First-principles data

[SOGGA] LiAgSb2O4 (space group Pm): Debye temperature derived from elastic moduli = 219.9 K
[r2SCAN] CoCuInBi (space group Pmn21): Debye temperature derived from elastic moduli = 249.6 K
[PBEsol] WSb2S (space group C2/m): Debye temperature derived from elastic moduli = 225.9 K
[PBEsol] CaMg3F8 (space group #71): Debye temperature derived from elastic moduli = 511.1 K
[PBEsol] Ru4Ni3 (space group #12): Debye temperature derived from elastic moduli = 530.7 K
[r2SCAN] Cu2BiO3 (space group #14): Debye temperature derived from elastic moduli = 242.4 K
[rigid-ion Morse (force field)] Ca2SnSiO6 (space group #12): Debye temperature derived from elastic moduli = 649.0 K
[r2SCAN] HfTiZrNi4Si4 (space group #44): Debye temperature derived from elastic moduli = 554.1 K
[r2SCAN] K2MgZrSe3S (space group #6): Debye temperature derived from elastic moduli = 298.9 K
[PBEsol] Sr3Au2Ga4 (space group #12): Debye temperature derived from elastic moduli = 209.0 K
[MACE-MPA-0+D3(BJ) (machine-learned potential)] Ba2SrIn2P4 (space group C2/m): Debye temperature derived from elastic moduli = 241.8 K
[MACE-MPA-0 (machine-learned potential)] CaZnSiGeN4 (space group I-4): Debye temperature derived from elastic moduli = 554.0 K
[MACE-MPA-0 (machine-learned potential)] LaSmN2 (space group #123): Debye temperature derived from elastic moduli = 420.1 K
[PBEsol] Co6Ga5Al (space group #65): Debye temperature derived from elastic moduli = 451.8 K
[PBEsol] InGa4As4Sb (space group #8): Debye temperature derived from elastic moduli = 291.7 K
[PBEsol] LiRhSe2 (space group #164): Debye temperature derived from elastic moduli = 303.4 K
[PBEsol] Rb2KTaNb2O9 (space group #156): Debye temperature derived from elastic moduli = 342.8 K
[HSE06] K4TlInCl6 (space group C2/m): Debye temperature derived from elastic moduli = 176.8 K
[PBEsol] Rb2GeClBr3 (space group #71): Debye temperature derived from elastic moduli = 157.6 K
[PBEsol] Cs5H4Br (space group #12): Debye temperature derived from elastic moduli = 134.7 K
[PBEsol] Au2InSn (space group #59): Debye temperature derived from elastic moduli = 163.4 K
[HSE06] CdAlInO4 (space group #74): Debye temperature derived from elastic moduli = 469.8 K
[HSE06] La4SnPbO10 (space group #10): Debye temperature derived from elastic moduli = 404.4 K
[PBEsol] CuInS2 (space group Pnma): Debye temperature derived from elastic moduli = 292.8 K [expt.: CuInS2 (I-42d): Debye temperature = 264 K (bulk)]
[rev-vdW-DF2] HgSnBi2 (space group R-3m): Debye temperature derived from elastic moduli = 124.1 K
[r2SCAN] MnCoAlB2 (space group #38): Debye temperature derived from elastic moduli = 763.2 K
[PBEsol] In4AlPAs4 (space group #119): Debye temperature derived from elastic moduli = 268.8 K
[LDA] LaYBi2 (space group #166): Debye temperature derived from elastic moduli = 207.6 K
[r2SCAN] Ga3AlP2As2 (space group #42): Debye temperature derived from elastic moduli = 408.9 K
[MACE-MPA-0 (machine-learned potential)] BiYO3 (space group Pna21): Debye temperature derived from elastic moduli = 318.0 K
[r2SCAN] Ag7AuGe2Sb (space group Cm): Debye temperature derived from elastic moduli = 159.1 K
[r2SCAN] LaPd3Ge (space group Imma): Debye temperature derived from elastic moduli = 221.7 K